DFT results

harmonic transition-state theory on optB88-vdW//rev-vdW-DF2 predicts that CH3OH(ads) → CH3O(ads) + H(ads) on Mo(110) at a F precoverage of 7.1 nm⁻² (lateral cell area: 1.12 nm²) (remark: the same calculation in rev-vdW-DF2 missed its lab check on clean surfaces' barriers; the barrier may be too high, as the path starts above the reactants' lowest state; the layer rearranges into a higher form than its reference, and a lower one may exist; any barrier to entering the layer is left out) has a log10 of the reaction probability per collision from the gas (300 °C, if the layer doesn't block it) of -0.3.

harmonic transition-state theory on r2SCAN+rVV10//rev-vdW-DF2 predicts that the reaction NH3* → NH2* + H* on Ru(0001) precovered with 1.3 (EtCp) per nm² (1.59 nm² cell) (remark: the same calculation in rev-vdW-DF2 missed its lab check on clean surfaces' barriers; any barrier to entering the layer is left out) has a log10 of the reaction probability per collision from the gas (300 °C, if the layer doesn't block it) of -3.4.